Computed values

| Formula | Space group | Case | Method | Remark | Defect formation energy [eV] |
|---|---|---|---|---|---|
| CsMg2Zn2As3 | P-4m2 | neutral Ar interstitial, 32-atom cell, from the pure elements | r2SCAN+D3(BJ) | - | 2.66 |
| AlGaTi | I41/amd | neutral Ti on the Ga site (Ti(Ga)), 24-atom cell, from the pure elements | DFT-r2SCAN | - | 0.41 |
| InAgSe2O8 | C2/m | neutral O-site vacancy (V(O)) (site 3 of 3), 36-atom cell, from the pure elements | SevenNet-l3i5 (machine-learned potential) | - | 0.90 |
| Al2S3 | I41md | neutral Al on the S site (Al(S)) (2-fold site), 40-atom cell, S-rich | r2SCAN+D3(BJ)-ATM | - | 7.90 |
| Sc2K2As2O | I4/mmm | neutral As-site vacancy (V(As)), 35-atom cell, from the pure elements | SevenNet-l3i5 (machine-learned potential) | - | 2.27 |
| SnNi2Nb | Fm-3m | neutral Nb-site vacancy (V(Nb)), 32-atom cell, from the pure elements | SevenNet-l3i5 (machine-learned potential) | - | 0.59 |
| PdYCa2Sr | P4/mmm | neutral Sr interstitial (Sr(i)), 30-atom cell, from the pure elements | DFT-HSE06 | doubtful: it includes the strain energy of another functional's geometry | 0.72 |
| NbTeBr3 | P2/c | neutral Nb-on-Te antisite, 40-atom cell, from the pure elements | rVV10 | - | 0.99 |
| Re7U4Si6 | Im-3m | neutral Si-site vacancy (V(Si)), 34-atom cell, from the pure elements | r2SCAN+D3(BJ) | - | 4.06 |
| ordered Hf0.5Zr0.5Zn2 | F-43m | neutral Zn-site vacancy (V(Zn)), 24-atom cell, from the pure elements | LAK | doubtful: it includes the strain energy of another functional's geometry | 1.73 |
| Sn2CdPbSe4 | Pmmm | neutral Sn-site vacancy (V(Sn)), 32-atom cell, from the pure elements | DFT-r2SCAN | doubtful | 0.58 |
| Co6MgSbAs3 | P-6m2 | neutral Mg on the Co site (Mg(Co)) (4-fold site), 33-atom cell, from the pure elements | DFT-HSE06 | doubtful: it includes the strain energy of another functional's geometry | 0.56 |